First-principles data

Br* on Si(100)-(2×1) (1 OH + 1 H per dimer, all OH on the same side of the row), surface concentration 0.85E14 cm-2 | HSE06-D3//r2SCAN+rVV10 (remark: not checked against measurements; the program warned about an electronic state; a self-trapped state could be lower; the gap nearly closes, so it's sensitive to the cell and method) | adsorption energy (negative if bound) -1.24 eV | adsorption energy (against half a free Br2 molecule) -0.09 eV
CH2CO adsorbed on Si-terminated MnP-type RhSi(011) (axes b < a < c) | optB88-vdW//rev-vdW-DF2 (remark: the same calculation in rev-vdW-DF2 missed its lab check) | adsorption energy (negative if bound) -1.63 eV | formation energy (against CH4(g), H2O(g) and H2(g)) 2.15 eV
atomic F adsorbed on 4H-SiC(000-1), with one H on each top C atom, surface concentration 1.02E14 cm-2 | RPBE-D3//r2SCAN+rVV10 (remark: not checked against measurements; a bond of the surface opens) | adsorption energy (negative if bound) -2.80 eV | adsorption energy (against half a free F2 molecule) -1.82 eV
SiH3OC(CF3)(CHC(CF3)(O)) adsorbate on Ir(211) | optB88-vdW//rev-vdW-DF2 (remark: the same calculation in rev-vdW-DF2 missed its lab check; some starts fell apart, so it may be short-lived) | adsorption energy (negative if bound) -2.72 eV | formation energy (against H2O(g), CH4(g), SiH4(g), HF(g) and H2(g)) 6.50 eV
SiI2 on δ-Ni2Si(100), Ni-terminated, in the b < a < c axis setting | optB88-vdW//rev-vdW-DF2 (remark: the same calculation in rev-vdW-DF2 missed its lab check; a bond is so stretched that an adsorbate may be little more than its pieces) | adsorption energy (negative if bound) -3.49 eV | formation energy (against HI(g), SiH4(g) and H2(g)) -3.62 eV
CO2 adsorbed on the clean, buckled-dimer Ge(100)-p(2×2) surface, coverage 0.78 × 10¹⁴ cm⁻², molecular state | RPBE-D3//r2SCAN+rVV10 (remark: the same calculation in r2SCAN+rVV10 missed its lab check) | adsorption energy (negative if bound) -0.23 eV
SiH2 adsorbed on hydroxylated α-Al2O3(0001) with 15.3 × 10¹⁴ bridging OH per cm², coverage 0.73 × 10¹⁴ cm⁻², molecular state | RPBE-D3//r2SCAN+rVV10 (remark: not checked against measurements) | adsorption energy (negative if bound) -1.79 eV
H2 adsorbed on the Pt(111) surface | optB88-vdW//rev-vdW-DF2 (remark: the same calculation in rev-vdW-DF2 missed its lab check) | adsorption energy (negative if bound) -0.07 eV
CO on O-precovered Ru(0001) (5.9 O/nm²), supercell area of 1.02 nm² | rev-vdW-DF2 (remark: this method missed its lab check on clean surfaces) | adsorption energy (negative if bound) -1.90 eV | change in adsorption energy from the clean surface (positive if weaker) 0.13 eV
N,N'-diisopropylformamidine adsorbed on α-cristobalite SiO2(101) with 4.9 single silanols per nm², coverage 0.61 × 10¹⁴ cm⁻², molecular state | RPBE-D3//r2SCAN+rVV10 (remark: the same calculation in r2SCAN+rVV10 missed its lab check) | adsorption energy (negative if bound) -1.13 eV
SiF3N(CH3)2 adsorbed on Si-terminated CoSi2(111) | r2SCAN+rVV10//rev-vdW-DF2 (remark: the same calculation in rev-vdW-DF2 missed its lab check) | adsorption energy (negative if bound) -0.62 eV | formation energy (against CH4(g), NH3(g), SiH4(g), HF(g) and H2(g)) -3.27 eV
Zr(NEtMe)4 adsorbed on β-Si3N4(0001) with 6.0 F and 6.0 NH per nm², coverage 0.67 × 10¹⁴ cm⁻², molecular state | rev-vdW-DF2//r2SCAN+rVV10 (remark: not checked against measurements) | adsorption energy (negative if bound) -0.63 eV
MoOBr adsorbed on Mo(321) | rev-vdW-DF2 (remark: this method missed its lab check; some starts fell apart, so it may be short-lived) | adsorption energy (negative if bound) -7.09 eV | formation energy (against Mo(s), HBr(g), H2O(g) and H2(g)) -3.70 eV
BCl3/InP(110), clean surface, coverage 0.68 × 10¹⁴ cm⁻², molecular state | r2SCAN+rVV10 (remark: this method missed its lab check) | adsorption energy (negative if bound) -1.45 eV
H2O adsorption on hydroxylated hexagonal La2O3(0001), OH coverage 10.0 nm⁻², coverage 0.83 × 10¹⁴ cm⁻², molecular state | HSE06-D3//r2SCAN+rVV10 (remark: not checked against measurements; one of several forms of this termination; the surface is metastable, as it has a lower form) | adsorption energy (negative if bound) -0.91 eV
RuF5 adsorbate on Ru/Si-terminated RuSi(110) in the CsCl structure | RPBE//rev-vdW-DF2 (remark: the same calculation in rev-vdW-DF2 missed its lab check; some starts fell apart, so it may be short-lived) | adsorption energy (negative if bound) -3.16 eV | formation energy (against Ru(s), HF(g) and H2(g)) 1.00 eV
H2S on anatase TiO2(101) fluorinated to 5.2 nm⁻² terminal F plus 5.2 nm⁻² bridging F, coverage 0.86 × 10¹⁴ cm⁻², molecular state | rev-vdW-DF2//r2SCAN+rVV10 (remark: not checked against measurements; the gap nearly closes, so it's sensitive to the cell and method) | adsorption energy (negative if bound) -0.19 eV
atomic O adsorbed on a free monolayer of h-BN, surface concentration 0.74E14 cm-2 | HSE06-D3//r2SCAN+rVV10 (remark: not checked against measurements) | adsorption energy (negative if bound) -1.46 eV | adsorption energy (against half a free O2 molecule) 1.25 eV
adsorbed HBr on the hydroxylated (-111) surface of monoclinic HfO2, with 2.3 terminal and 2.3 bridging OH groups per nm², coverage 0.76 × 10¹⁴ cm⁻², molecular state | r2SCAN+rVV10 (remark: not checked against measurements; at best metastable, as a reacted form is lower in r2SCAN+rVV10) | adsorption energy (negative if bound) -0.62 eV
O2 adsorbed on the Rh(111) surface | RPBE//rev-vdW-DF2 (remark: the same calculation in rev-vdW-DF2 missed its lab check; some starts fell apart, so it may be short-lived) | adsorption energy (negative if bound) -0.92 eV | formation energy (against H2O(g) and H2(g)) 3.80 eV
W(CH3)6 adsorbed on the W(110) surface | RPBE//rev-vdW-DF2 (remark: the same calculation in rev-vdW-DF2 missed its lab check) | adsorption energy (negative if bound) 0.32 eV | formation energy (against W(s), CH4(g) and H2(g)) 8.13 eV
BuNH2 adsorbed on bare β-Mo2N(001), coverage 0.69 per nm², intact | vdW-DF2 (remark: the same calculation in r2SCAN+rVV10 missed its lab check; the surface is metastable, as it has a lower form) | adsorption energy (negative if bound) -1.39 eV
SiH2Cl2 on GaN(0001) terminated by a 3:1 mix of OH and H2O on the top Ga atoms, coverage 0.95 × 10¹⁴ cm⁻², molecular state | r2SCAN+rVV10 in VASP (remark: not checked against measurements; the slab has an unscreened polarization field; the surface is metastable, as it has a lower form; at best metastable, as a reacted form is lower in r2SCAN+rVV10; a bond of the surface opens) | adsorption energy (negative if bound) -0.69 eV
Ru(EtCp)2 adsorbed on bare rutile SnO2(110), coverage 0.78 × 10¹⁴ cm⁻², molecular state | rev-vdW-DF2//r2SCAN+rVV10 (remark: not checked against measurements; depends on the slab's thickness) | adsorption energy (negative if bound) -1.43 eV
RuO4/RuO2(110), clean surface, coverage 0.85 × 10¹⁴ cm⁻², molecular state | vdW-DF2 (remark: the same calculation in r2SCAN+rVV10 missed its lab check) | adsorption energy (negative if bound) -2.18 eV
adsorbed Si2Cl6 on Si-terminated NbSi2(10-12) | optB88-vdW//rev-vdW-DF2 (remark: the same calculation in rev-vdW-DF2 missed its lab check) | adsorption energy (negative if bound) -0.67 eV | formation energy (against HCl(g), SiH4(g) and H2(g)) -5.58 eV
HiPr-amd adsorbed on Al/Co-terminated CoAl(110), HiPr-amd: N,N'-diisopropylacetamidine | r2SCAN+rVV10//rev-vdW-DF2 (remark: the same calculation in rev-vdW-DF2 missed its lab check; the program warned about an electronic state; the slab's lower magnetic state isn't used) | adsorption energy (negative if bound) -1.97 eV | formation energy (against CH4(g), NH3(g) and H2(g)) 5.63 eV
Al(CH3CH(CH2)CH3)2F surface species on the (Al,Ni)-terminated NiAl(110) facet | optB88-vdW//rev-vdW-DF2 (remark: the same calculation in rev-vdW-DF2 missed its lab check) | adsorption energy (negative if bound) -1.87 eV | formation energy (against Al(s), CH4(g), HF(g) and H2(g)) 1.66 eV
SiMe4 adsorbed on a free sheet of graphene, coverage 0.77 per nm², intact | rev-vdW-DF2//r2SCAN+rVV10 (remark: not checked against measurements) | adsorption energy (negative if bound) -0.33 eV
chlorine adatom on the silicon-terminated NiSi2(111) surface | rev-vdW-DF2 (remark: this method missed its lab check) | adsorption energy (negative if bound) -3.57 eV | formation energy (against HCl(g) and H2(g)) -1.30 eV
Mn(EtCp)2 adsorbed on bare Cu(111), coverage 0.67 × 10¹⁴ cm⁻², molecular state | r2SCAN+rVV10 (remark: this method missed its lab check) | adsorption energy (negative if bound) -1.25 eV
aniline adsorbed on hydroxylated monoclinic ZrO2(-111), with 4.5 bridging OH per nm², coverage 0.75 per nm², intact | r2SCAN+rVV10 (remark: not checked against measurements; a bond of the surface opens) | adsorption energy (negative if bound) -1.47 eV